Simulation summary

When PtPd3Fe (Cm) is calculated with r2SCAN, the density is 12.97 g/cm³, the mean distance to the nearest neighbour is 2.712 Å, the lattice constant a is 8.620 Å, the lattice constant b is 3.887 Å, the lattice constant c is 6.093 Å and the β of the conventional cell is 134.4 °.

When the neutral Se vacancy (VSe) (next to 3 Ca, 1 Ge and 2 Sn) in SnCa2GeSe4 (P2/m) (periodic cell with 32 atoms) is calculated with r2SCAN, the mean outward shift of the defect site's first shell of neighbours is -0.093 Å and the largest shift of a host atom is 0.568 Å.